Calculations on Cr substituting for V (site 2 of 3) in Ba5V5O14 (P-3m1) (1 in 5) with PBEsol+U yield a density of states N(E) averaged over approximately E<sub>F</sub> ± 0.4 eV of 0.254 states/eV per atom, a spin polarisation near the Fermi level of 99.61 %, a cell spin magnetic moment of 8.004 Bohr magnetons and a largest local magnetic moment (spin contribution) of 3.004 Bohr magnetons.
With SCAN, we obtain for Hf<sub>3</sub>Zr<sub>4</sub>N<sub>7</sub> (R3, #146) a density of states N(E) averaged over approximately E<sub>F</sub> ± 0.4 eV of 0.322 states/eV per atom.
Calculations on SrGa<sub>2</sub>Al (Pnma, #62) with rev-vdW-DF2 yield a density of states N(E) averaged over approximately E<sub>F</sub> ± 0.4 eV of 0.303 states/eV per atom.
With r2SCAN, we obtain for a ruthenium substitutional on rhodium (RuRh) (site 2 of 2) in HfNbRh<sub>6</sub> (P-6m2, #187) (site fraction 1/18) a density of states N(E) averaged over approximately E<sub>F</sub> ± 0.4 eV of 0.793 states/eV per atom.
With r2SCAN+rVV10, we obtain for ScPt<sub>5</sub>Ge (P4/mmm, #123) a density of states N(E) averaged over approximately E<sub>F</sub> ± 0.4 eV of 0.354 states/eV per atom.
Calculations on a neutral zinc-on-antimony antisite defect (ZnSb) (4-fold site) in Ca<sub>3</sub>Cu<sub>2</sub>Zn<sub>2</sub>Sb<sub>4</sub> (P-3m1, #164) (44 atoms/cell) with LDA yield a density of states N(E) averaged over approximately E<sub>F</sub> ± 0.4 eV of 0.179 states/eV per atom.
With HSE06, we obtain for a copper substitutional on hafnium (CuHf) (13-fold site) in Hf<sub>3</sub>Te<sub>2</sub> (I4/mmm, #139) (site fraction 1/15) a density of states N(E) averaged over approximately E<sub>F</sub> ± 0.4 eV of 0.408 states/eV per atom.
Calculations on a neutral cadmium monovacancy (VCd) (site 3 of 3) in Rh<sub>2</sub>Cd<sub>5</sub> (Pbam, #55) (28 atoms/cell) with LDA yield a density of states N(E) averaged over approximately E<sub>F</sub> ± 0.4 eV of 0.379 states/eV per atom.
Calculations on a neutral palladium-on-arsenic antisite defect (PdAs) in La<sub>2</sub>PdZnAs<sub>2</sub>O<sub>2</sub> (P-4m2, #115) (32 atoms/cell) with BEEF-vdW yield a density of states N(E) averaged over approximately E<sub>F</sub> ± 0.4 eV of 0.380 states/eV per atom.
Calculations on a strontium substitutional on barium (SrBa) in BaMg<sub>5</sub>Al<sub>2</sub> (Immm, #71) (x_Sr = 25%) with rev-vdW-DF2 yield a density of states N(E) averaged over approximately E<sub>F</sub> ± 0.4 eV of 0.429 states/eV per atom.
With PBEsol, we obtain for Nb substituting for Mo (site 2 of 3) in WMo2Pt (Amm2) (1 in 16) a density of states N(E) averaged over approximately E<sub>F</sub> ± 0.4 eV of 0.837 states/eV per atom.
Calculations on Ba<sub>3</sub>LaO<sub>4</sub> (C2/m, #12) with r2SCAN yield a density of states N(E) averaged over approximately E<sub>F</sub> ± 0.4 eV of 0.236 states/eV per atom.
With HSE06+D3(BJ), we obtain for NbSn<sub>4</sub>S<sub>8</sub>Se<sub>2</sub> (P-3m1, #164) a density of states N(E) averaged over approximately E<sub>F</sub> ± 0.4 eV of 0.136 states/eV per atom.
With HSE06, we obtain for a lanthanum substitutional on yttrium (LaY) in YZrZn<sub>2</sub> (Fm-3m, #225) (site fraction 1/8) a density of states N(E) averaged over approximately E<sub>F</sub> ± 0.4 eV of 0.704 states/eV per atom.
With WC, we obtain for a selenium substitutional on oxygen (SeO) in Cu<sub>6</sub>ZnO<sub>8</sub> (I4/mmm, #139) (site fraction 1/16) a density of states N(E) averaged over approximately E<sub>F</sub> ± 0.4 eV of 0.439 states/eV per atom.
Calculations on an arsenic substitutional on germanium (AsGe) in Sc<sub>2</sub>Rh<sub>5</sub>B<sub>2</sub>Ge (P4/mbm, #127) (site fraction 1/4) with MS0 yield a density of states N(E) averaged over approximately E<sub>F</sub> ± 0.4 eV of 0.242 states/eV per atom.
With PBEsol, we obtain for GdPd<sub>2</sub>Si (Pnma, #62) a density of states N(E) averaged over approximately E<sub>F</sub> ± 0.4 eV of 0.502 states/eV per atom, a spin polarisation near the Fermi level of -11.93 %, a Hill shear modulus of 52.49 GPa, a Hill-averaged Young's modulus of 139.6 GPa, a largest local magnetic moment (spin contribution) of 6.998 Bohr magnetons and a ν<sub>VRH</sub> of 0.330.
With optB86b-vdW, we obtain for a neutral Al-on-Cu antisite in IrCuAl2 (Cmme) (32-atom cell) a density of states N(E) averaged over approximately E<sub>F</sub> ± 0.4 eV of 0.239 states/eV per atom.
Calculations on a neutral niobium monovacancy (VNb) in TaNbWMo (Cmm2, #35) (36 atoms/cell) with PBEsol yield a density of states N(E) averaged over approximately E<sub>F</sub> ± 0.4 eV of 0.747 states/eV per atom.
Calculations on NbTa3C2 (C2/m) with r2SCAN yield a density of states N(E) averaged over approximately E<sub>F</sub> ± 0.4 eV of 0.276 states/eV per atom.
With r2SCAN+SOC, we obtain for a neutral magnesium monovacancy (VMg) in Mg<sub>2</sub>Au<sub>4</sub>AgAl (R-3m, #166) (32 atoms/cell) a density of states N(E) averaged over approximately E<sub>F</sub> ± 0.4 eV of 0.246 states/eV per atom.
With PBEsol, we obtain for NiAg<sub>2</sub>Al<sub>5</sub> (R3m, #160) a density of states N(E) averaged over approximately E<sub>F</sub> ± 0.4 eV of 0.430 states/eV per atom.
Calculations on a neutral tungsten monovacancy (VW) in W<sub>2</sub>Mo<sub>13</sub> (P-1, #2) (30 atoms/cell) with PBEsol yield a density of states N(E) averaged over approximately E<sub>F</sub> ± 0.4 eV of 0.653 states/eV per atom.
With HISS, we obtain for MgSc2Zn (P4mm) a density of states N(E) averaged over approximately E<sub>F</sub> ± 0.4 eV of 0.574 states/eV per atom.